Simulation summary

Within HSE06, the complex formed by a vacancy on the P sublattice and In-site Mg in zincblende indium phosphide (charge +1, spin 1/2, about C3v symmetry, nucleus: Mg with 3 P at 2.46 Å, part of the defect, 4.65 Å from the atom with the most spin) (remark: this charge is never the stable one; the isotropic part lacks core polarization) is found to have a smallest-magnitude principal value of the ²⁵Mg hyperfine tensor of 0.44 MHz, a ²⁵Mg HFC principal component Aii (middle in magnitude) of 0.44 MHz and a principal value of A(²⁵Mg) with the greatest magnitude of -0.45 MHz.